Calculated properties

Within PET-OMat-S (machine-learned potential), MgGeSi2N4 (I-4) is found to have a volume of 11.7 Å³/atom. Neutral V_O (next to 1 Si) in tetragonal Zr2SiGeO8 (No. 82) (supercell size: 24 atoms) was studied in PBEsol, where its mean outward shift of the defect site's first shell of neighbours equals -0.191 Å and its largest shift of a host atom equals 0.193 Å. The (11-20) facet of trigonal AgAlS2 (No. 156) (film 15.7 angstroms in thickness) was studied in r2SCAN, where its electron affinity equals 4.01 eV. Al_Ge in orthorhombic ordered Sn0.5Ge0.5O2 (No. 65) (1 in every 4 substituted) was studied in HSEsol, where its calculated widest gap near the Fermi level equals 2.042 eV, its net spin moment of the cell equals 0.990 μB and its largest spin moment on one atom equals 0.144 μB. Measurements on SnO2 (P42/mnm) find an electron affinity of 4.3 eV. The (100) facet of rutile SnO2 (No. 136) (film 7.3 angstroms in thickness) was studied in PBE, where its electron affinity equals 6.43 eV. Within PBE, the (11-20) facet of alpha-Hf (film 9.6 angstroms in thickness) is found to have a surface energy of 1.84 J/m2. In experiments on SnS (Pnma), the electron affinity is 3.65 eV (single crystal, 300 K, XPS and IPES). Within LDA, a sheet of alpha-SnS (No. 62) (2-layer) is found to have an electron affinity of 3.74 eV. Neutral V_Zr (15-fold site) in monoclinic Zr6P2O (No. 12) (27 atoms per supercell, pure elements as reference) was studied in PET-OMat-S (machine-learned potential), where its formation energy equals 2.76 eV. Within PBEsol+D3(BJ), a sheet of 1T-SnSe2 (4-layer) is found to have a cleavage energy of 0.68 J/m2. Within MACE-MPA-0 (machine-learned potential), the (10-10) surface of delta′-NbN (P63/mmc) (5.1 Å film) is found to have a surface energy of 1.82 J/m2. Ge5Si7 (Cm) was studied in PET-OMat-S (machine-learned potential), where its bulk modulus equals 73 GPa. The (100) facet of MnP-type MoAs (No. 62) (film 9.1 angstroms in thickness) was studied in PET-MAD-S 1.6 (machine-learned potential), where its surface energy equals 2.26 J/m2. Within PET-MAD-S 1.6 (machine-learned potential), tetragonal PbSn4 (No. 119) (remark: without LO-TO splitting) is found to have a highest zone-center phonon of 175 cm-1. The (110) facet of tetragonal ZrSiO4 (No. 141) (film 4.7 angstroms in thickness) was studied in PBE, where its surface energy equals 1.11 J/m2. Within PBE+D3(BJ), a sheet of WMo3SeTe7 (Pm) (2 layers) is found to have a cleavage energy of 0.59 J/m2. Within r2SCAN, monoclinic ScAl2InO6 (No. 8) is found to have a volume of 11.1 Å³/atom. Neutral V_As in tetragonal Al3As2Sb (No. 119) (supercell size: 30 atoms) was studied in r2SCAN, where its net spin moment of the cell equals 0.995 μB and its largest spin moment on one atom equals 0.042 μB. Within PBE, Zr_Al in rhombohedral ScAlO3 (No. 161) (25% Zr doping) is found to have a calculated widest gap near the Fermi level of 4.190 eV and a calculated gap between filled and empty levels of 0.000 eV. Within PBEsol, a (001) film of ordered Mg0.5Zn0.5O (thickness of about 11 Å, with substitution of the outermost Zn by Mn) is found to have a mean distance to the nearest neighbour of 2.104 Å, a height between the outermost atoms of 8.690 Å and a distance from a replaced site to the nearest atom of the rest of the film of 2.118 Å. Zn_In in a sheet of ordered In0.25Ga0.75Se (1 in every 4 substituted) was studied in r2SCAN (remark: doubtful), where its electron affinity equals 5.37 eV. Within PBE, a (111) film of Li2Te (about 11 Å thick, with Na for the outermost Li) is found to have an electron affinity of 1.12 eV. Within r2SCAN, the (0001) surface of C40 NbSi2 (P6222) (6.6 Å film) is found to have a mean distance to the nearest neighbour of 2.582 Å, a distance between the film's outermost nuclei of 4.451 Å and a shortest distance between two atoms of 2.562 Å. Within PBEsol, a (110) film of CoFe (about 10 Å thick) is found to have a magnetic moment of 2.24 μB/atom. trigonal MgCdZn2O4 (No. 156) was studied in PBE+D3, where its calculated band gap equals 0.64 eV.